(111) face of TiN with a complete NH adlayer in the bulk-continuation nitrogen sites, reaction N-H* + HfCp(NMe2)3 → N-Hf(C5H5)(NMe2)2* + HNMe2 (HfCp(NMe2)3 = (cyclopentadienyl)tris(dimethylamido)hafnium), 0.93 nm² cell; r2SCAN+rVV10 (remark: crowded by its periodic images; the saddle covers only part of the step); H-N distance at the transition state (a bond that the reaction forms) 1.04 Å; Hf-N distance at the transition state (a bond that the reaction forms) 2.56 Å; N-H distance at the transition state (a bond that the reaction breaks) 2.36 Å; Hf-N distance at the transition state (a bond that the reaction breaks) 2.32 Å; lower bound on the transition state's imaginary frequency 73 cm-1; zero-point correction to the transition-state energy (relative to the separated reactants) 0.18 eV